formula	space group	case	theory	remark	result
the gas-phase dissociative electron attachment e⁻ + WOS2 → WOS⁻ + S	-	-	PBE0-D3(BJ)//ωB97X-D3(BJ)	not checked against measurements	thermochemical onset at 0 K 2.36 eV
amorphous gallium zinc oxide with an atomic Ga:Zn ratio of 1:1	-	Zn atom (bonded to 4 O; 2.67 Å from the defect) at interstitial H (charge -1; as a hydroxyl; nearest metals Ga at 2.2 Å, Ga at 2.4 Å, Zn at 2.4 Å, Zn at 2.6 Å and Zn at 2.7 Å)	LAK on r2SCAN geometries	such values missed their lab check; a learned potential made the glass; metals trap two of the electrons, and in HSE06 such forms are almost never as stable as charge +1; includes a lasting rearrangement of the glass	⁶⁷Zn quadrupolar coupling constant C_Q 19.5 MHz
bulk LaF3	P-3c1	etch reaction LaF3(s) + Hdmae(g) → LaF2(dmae)(g) + HF(g) (dmae = 2-dimethylaminoethoxide)	HSE06-D3(BJ)//r2SCAN+rVV10	only r2SCAN+rVV10 has a lab check's verdict	overall reaction energy per atom removed 4.43 eV
amorphous SiO₂ surface with F at an areal density of 4.1 atoms/nm²	-	surface F atom (bonded to Si, and to Al of the adsorbate; 0.5 Å below the adsorbate-free surface's top heavy atom) beside reacted AlMe3 (split into C2H6Al (on F and O) and CH3 (on Si)), surface coverage 0.69 nm⁻²	r2SCAN on r2SCAN+rVV10 geometries	one small patch, and a learned potential made the glass; the surface is metastable, as it has a lower form; other products may be lower	atoms-in-molecules (AIM) charge on F in the ground state -0.87 e; Bader charge of F with the core hole (hole charge included) -0.06 e